{"compound": "rhombohedral tricalcium tellurate (Ca3TeO6)", "space_group": "R3, rhombohedral", "method": "derived from HSE06, and from the study of self-trapping (r2SCAN, with the carrier's self-interaction removed), with any spin-orbit correction", "calculated electron polaron level relative to the valence band maximum, with any spin-orbit correction to E_g [eV]": 2.59}